Simulation summary

Ba$_{3}$Pd$_{4}$Ge$_{4}$ (Immm) by r2SCAN => Ba-5d N(E$_{F}$) per eV per Ba atom 0.43, Pd-4d N(E$_{F}$) per eV per Pd atom 0.26, Ge-4s N(E$_{F}$) per eV per Ge atom 0.029, Ge-4p N(E$_{F}$) per eV per Ge atom 0.68
YZr$_{2}$Cu$_{4}$Ge$_{4}$ (Immm) by r2SCAN => Y-4d N(E$_{F}$) per eV per Y atom 0.63, Zr-4d N(E$_{F}$) per eV per Zr atom 1.05, Cu-3d N(E$_{F}$) per eV per Cu atom 0.094, Ge-4s N(E$_{F}$) per eV per Ge atom 0.018, Ge-4p N(E$_{F}$) per eV per Ge atom 0.16
C$_{10}$H$_{18}$N$_{2}$O$_{6}$Zn$_{2}$ (P2$_{1}$/c) by r2SCAN+rVV10 => formation energy -0.52 eV per atom
ZrIn$_{3}$ (Pm-3m) by r2SCAN => calculated bandgap energy 0.00 eV
Sr3ScTa2O9 (P-3m1) by r2SCAN => Sr-4d N(E$_{F}$) per eV per Sr atom 0.064, Sc-3d N(E$_{F}$) per eV per Sc atom 0.43, Ta-5d N(E$_{F}$) per eV per Ta atom 1.04, O-2p N(E$_{F}$) per eV per O atom 0.030
Na$_{2}$Cd(PO$_{4}$)F (Pnma) by r2SCAN => E(VB) − E(VB−1) 0.00 eV
C$_{8}$H$_{6}$Cl$_{2}$HgN$_{4}$ (P2/c) by r2SCAN+rVV10 => avg. Bader charge (Hg) 0.97 e, avg. Bader charge (C) 0.57 e, avg. Bader charge (N) -1.29 e, avg. Bader charge (H) 0.13 e, avg. Bader charge (Cl) -0.58 e
TlMgPuCl6 (P-31c) by r2SCAN+U => magnetic polarization J 0.21 T